Within revPBE, cubic Au7 Mo1 (space group No. 229) is found to have a calculated electronic band gap of 0.0 eV.

As measured, unstrained LaH3 (Fm-3m) has an optical gap of 1.87 eV. Within LDA (VWN), fcc LaH3 (+1% [110] uniaxial strain) is found to have a calculated electronic band gap of 0.0 eV.

Within GGA-PBE, LuFeCrO4 (space group R3m) (+1.2% uniaxial strain along [0001]) is found to have a calculated electronic band gap of 0.0 eV.

A 2D form of Ga1 In1 S2 (fixed InGaSe2 cell) was studied in LDA, where its calculated electronic band gap equals 1.2 eV.

Within PBE+D3(BJ), orthorhombic Li3 N1 O4 (space group No. 62) is found to have a calculated electronic band gap of 5.4 eV.

Within LDA, rhombohedral Cu1 K5 Sb2 (space group No. 166) ((0001) plane strained biaxially by -1.2%) is found to have a calculated electronic band gap of 1.0 eV.

rhombohedral Al1 O3 Y1 (space group No. 167) was studied in GGA-PBE, where its calculated electronic band gap equals 5.1 eV.

In the lab, AgCl (Fm-3m) shows a band gap of 3.2 eV (rock-salt, 300 K, indirect). Within GGA-PBE, rock-salt AgCl is found to have a calculated electronic band gap of 0.9 eV.

monoclinic Ag2 Cu1 Sn1 (space group No. 11) ((001) plane strained biaxially by +2%) was studied in revPBE, where its calculated electronic band gap equals 0.0 eV.

Within HSE06@PBE, a 2D form of Bi1 La1 O1 S2 is found to have a calculated electronic band gap of 1.3 eV.

Within GGA-PBE, K4HgCS (space group R3m) (remark: doubtful: the gap is so narrow that the bands may be crossed or inverted) is found to have a calculated electronic band gap of 0.1 eV.

Within HSE, trigonal Br2 Ca1 H12 O6 (space group No. 150) is found to have a calculated electronic band gap of 5.6 eV.

Within r²SCAN, tetragonal Ba2 O9 Sn3 Sr1 (space group No. 123) is found to have a calculated electronic band gap of 1.7 eV.

Within GGA-PBEsol, Li2Fe2PAs (space group P4mm) (spins alternating (110) planes) is found to have a calculated electronic band gap of 0.0 eV.

rhombohedral Bi1 Mn2 O6 Sc1 (space group No. 146) was studied in rSCAN (remark: doubtful: so small a gap may close between the k-points), where its calculated electronic band gap equals 0.1 eV.

Within TPSS, tetragonal PbTiO3 (space group P4mm) is found to have a calculated electronic band gap of 1.7 eV.

Within HSE06@PBE, cubic Cd1 Se4 Y2 (space group No. 227) (at a pressure of 1.5 GPa) is found to have a calculated electronic band gap of 1.4 eV.

Within HSE06@PBE, hexagonal Al2 S1 Se1 (space group No. 187) is found to have a calculated electronic band gap of 2.0 eV.

tetragonal K1 La1 O6 Sn2 (space group No. 123) (at a pressure of 2.5 GPa) was studied in PBE0@PBE, where its calculated electronic band gap equals 4.1 eV.

Within r²SCAN, CdZnSeTe (space group R3m) is found to have a calculated electronic band gap of 0.4 eV.

Within WC, rhombohedral La2 O6 Pb1 Ti1 (space group No. 148) (at a pressure of 1.5 GPa) is found to have a calculated electronic band gap of 2.1 eV.

cubic I4 Si1 (space group No. 215) was studied in HSE, where its calculated electronic band gap equals 2.8 eV.

Ba2FeNbO6 (space group P4/mmm) (-1.5% biaxial strain in the (001) plane) was studied in LDA+U (remark: not the ground state), where its calculated electronic band gap equals 0.0 eV.

antifluorite Li2Te (space group Fm-3m) (at 1 GPa) was studied in r2SCAN+D3(BJ), where its calculated electronic band gap equals 2.9 eV.